## InAl3P4 (P-43m), Cl on P's site, an ordered alloy
r2SCAN meta-GGA results
QTAIM charge of the Cl atom with the defect in the +2 charge state: -0.88 e
QTAIM charge of the Cl atom with the defect in the 0 charge state: -0.94 e